DFT results

Crystal; Case; Functional; Remark; ³¹P A-tensor principal component of least magnitude [MHz]; Median-magnitude eigenvalue of A(³¹P) [MHz]; ³¹P principal hyperfine coupling constant (largest in magnitude) [MHz]
gallium(III) phosphide; P_Ga, charge +1, spin 1/2, about C3v symmetry, nucleus: P with 1 P at 2.25 Å and 3 Ga at 2.39 to 2.43 Å, 3.92 Å from the atom with the most spin, mean of 3 alike; HSE06; the isotropic part lacks core polarization; 29.1; 32.0; 80.4